DFT results

Task: estimate the WC result for InYS2 [No. 166].
Answer: electron effective mass 1.20 electron masses

Task: estimate the HSE result for Mo5Sc [No. 65].
Answer: density of states within about 0.2 eV of the Fermi level 0.433 states/eV per atom, shear modulus (Hill average) 105.9 GPa, Young's modulus (Hill average) 274.3 GPa, Poisson's ratio (Hill average) 0.295, longitudinal speed of sound in a polycrystal 6.340 km/s and transverse speed of sound in a polycrystal 3.417 km/s

Q: What does r2SCAN0 give for ScAs3Se6 [No. 160] (on the lattice of ScSb3Se6)?
A: The computed smallest direct gap is 1.857 eV.

Task: estimate the GGA-PBEsol result for AlMn2Mo [No. 225] (-4.5% biaxial strain in the (001) plane).
Answer: density of states within about 0.2 eV of the Fermi level 0.865 states/eV per atom, mean Fermi velocity 2.397 10⁵ m/s, spin polarisation near the Fermi level -48.25 %, largest spin moment on one atom 0.529 μB, energy relative to the unstrained cell 63.41 meV/atom and mean in-plane stress, positive in tension -18.07 GPa